Calculations on the reaction W(CO)6 → W(CO)5* + CO (neutral ligand's displacement) on hydroxylated m-HfO2(-111), OH_t = 2.3 nm⁻² and OH_br = 2.3 nm⁻² (t = terminal, br = bridging) (1.31 nm² cell) with r2SCAN+rVV10 yield a R(W-O) in the transition-state geometry, new bond of 2.76 Å, a transition-state interatomic distance of the W–C bond broken in the reaction of 2.50 Å and a lower bound on the imaginary mode frequency at the first-order saddle point of 153 cm-1.